Computed values

compound & symmetry & theory & remark & E_f [eV atom⁻¹] \\
\hline
CoTaMo4 & Cmmm, no. 65 & rMS-RPBEl & doubtful: it includes the strain energy of another functional's geometry & 0.08 \\
Ir4Rh2NiAl7 & C2/m, no. 12 & PBEsol & - & -0.92 \\
LiNbIrAl & P4222, no. 93 & SCAN & doubtful: it includes the strain energy of another functional's geometry & -0.42 \\
HgMg2S2Te & P3m1, no. 156 & PBEsol & - & -0.84 \\